DFT results

* CsLi2As in Pmmn: r2SCAN+SOC valence spin splitting 0.00 meV, valence spin splitting coefficient α 0.00 eV Å, conduction spin splitting 0.00 meV, conduction spin splitting coefficient α 0.00 eV Å
* C8H20Cl3NPd in Immm, no. 71: r2SCAN+SOC valence spin splitting 0.00 meV, valence spin splitting coefficient α 0.00 eV Å, conduction spin splitting 0.00 meV, conduction spin splitting coefficient α 0.00 eV Å
* Ba(BF4)F in Amm2, no. 38: r2SCAN+SOC valence spin splitting 71 meV, conduction spin splitting 0.00 meV
* NaAu(SO4)2 in P2_1/c, no. 14: r2SCAN+SOC valence spin splitting 0.00 meV, valence spin splitting coefficient α 0.00 eV Å, conduction spin splitting 0.00 meV, conduction spin splitting coefficient α 0.00 eV Å
* Rb2Ce2S5 in Cmce: r2SCAN+SOC valence spin splitting 0.00 meV, valence spin splitting coefficient α 0.00 eV Å, conduction spin splitting 0.00 meV, conduction spin splitting coefficient α 0.00 eV Å
* NaLiGa2Cl8 in I-4m2, no. 119: r2SCAN+SOC valence spin splitting 0.00 meV, conduction spin splitting 0.00 meV
* Sc2Ti2O7 in C2/m: r2SCAN+SOC valence spin splitting 0.00 meV, valence spin splitting coefficient α 0.00 eV Å, conduction spin splitting 0.00 meV, conduction spin splitting coefficient α 0.00 eV Å
* Sr14Sn3As12 in R3, no. 146: r2SCAN+SOC valence spin splitting 0.00 meV, conduction spin splitting 3 meV